Computed values

At the DFT-PBE level, Mg1 O8 Sn1 Ta2 (space group #38) (-0.5% biaxial strain in the (010) plane) shows a conduction-band effective mass of 1.02 m_e.
At the DFT-r2SCAN level, hcp Ru (space group #194) shows a lattice constant a of 2.706 angstrom, a lattice parameter c of 4.271 angstrom, a mass per unit volume of 12.39 g/cm3 and a nearest-neighbor distance averaged over all atoms of 2.646 angstrom. As measured, Ru (P63/mmc) has a = 2.704, c = 4.281 Å (293 K) and a density of 12.2 g/cm³ (at STP).